LiNbO3-type FeInO3 (R3c) was studied in DFT-r2SCAN, where its largest altermagnetic splitting between spin-up and spin-down bands equals 0.30 eV, its average altermagnetic spin splitting equals 0.038 eV and its energy by which the lowest altermagnetic ordering is favored over its best non-AM competitor equals 62.7 meV per magnetic atom.

Within DFT-r2SCAN, Nb8Ge (Fmmm) is found to have a density ρ of 8.51 g/cc, a decomposition energy ΔE_d (compound minus competing phases) of 95 meV per atom, a crystal binding energy relative to isolated atoms of 6.22 eV/atom and an electronic density of states at the Fermi level N(E_F) of 0.83 per eV per atom.

KAl23O34 (Cm) was studied in DFT-HSE06, where its formation energy equals -3.0 eV/atom.

LiLa3HfTiO9 (P3c1) was studied in DFT-r2SCAN, where its mean atomic volume equals 13 Å³ per atom.

Within DFT-r2SCAN, ZnNbF6 (P-1) is found to have a mean atomic volume of 14 Å³ per atom.

Ga5BiP4 (Pm) was studied in r2SCAN+rVV10, where its mean atomic volume equals 22 Å³ per atom.

Within r2SCAN+rVV10, Cr4Sb2P3 (C2/m) is found to have a mean atomic volume of 18 Å³ per atom.

MoGa2B (Cmcm) was studied in DFT-r2SCAN, where its density ρ equals 8.03 g/cc, its decomposition energy ΔE_d (compound minus competing phases) equals 436 meV per atom, its crystal binding energy relative to isolated atoms equals 4.22 eV/atom and its electronic density of states at the Fermi level N(E_F) equals 0.45 per eV per atom.

Within DFT-r2SCAN, Mn4SiB2 (Cmmm) is found to have a largest local moment of 2.90 Bohr magnetons, a J_s of 0.00 T, a magnitude of the spin polarization at the Fermi level of 0.00 % and an energy change from FM to the most stable non-FM ordering of -11 meV per magnetic atom.

Within DFT-r2SCAN, BaTa5Ni3 (Cmme) is found to have a density ρ of 10.19 g/cc, a decomposition energy ΔE_d (compound minus competing phases) of 396 meV per atom, a crystal binding energy relative to isolated atoms of 6.03 eV/atom and an electronic density of states at the Fermi level N(E_F) of 1.01 per eV per atom.

HfWOs2 (Fm-3m) was studied in DFT-r2SCAN, where its total magnetic moment per atom equals 0.0 μB per atom.

a (11-1)-oriented K3TiMn2As3S surface (Cm) was studied in r2SCAN+rVV10 (remark: may be polar), where its surface energy equals 0.5 J/m2.

HfSbSiSe6 (C2/m) was studied in HSE06+D3, where its calculated E_gap equals 0.8 eV.

K4Na2Hg3PbSn2 (Cmcm) was studied in r2SCAN+rVV10, where its density ρ equals 5.28 g/cc, its decomposition energy ΔE_d (compound minus competing phases) equals 42 meV per atom, its crystal binding energy relative to isolated atoms equals 1.78 eV/atom and its electronic density of states at the Fermi level N(E_F) equals 0.04 per eV per atom.

a (010)-oriented CuSi2N3 surface (Imm2) was studied in DFT-r2SCAN, where its surface energy equals 2.0 J/m2.

YCoMnF7 (P2_1/c) was studied in r2SCAN+U, where its mean atomic volume equals 12 Å³ per atom.